First-principles data

CuSn15Te16 (space group R3m), (12-32) surface by r2SCAN+rVV10 → surface energy 0.39 J/m²
PdHfTe2 (space group Pmna), (010) surface by r2SCAN+rVV10 → surface energy 0.18 J/m²
double perovskite MoCoBa$_2$O$_6$ (110) by r²SCAN → surface energy 0.93 J/m²
Sc3Mg4Al (space group Immm), (010) surface by r²SCAN → surface energy 1.03 J/m²